DFT results

[r²SCAN] Mg12GeAs3N4 [Im-3m, no. 229], neutral Vac_{N}, N-rich: E_f = 2.11 eV